DFT results

We ran r2SCAN+rVV10 on one HF molecule on free-standing graphene with a four-atom hole (one C and its three neighbours) (remark: r2SCAN+rVV10 missed its lab check on the few such cases measured) and found that its E_TS − E_sheet − E_gas for permeation is 1.83 eV and its adsorption energy at the physisorption minimum (negative for binding) is -0.216 eV.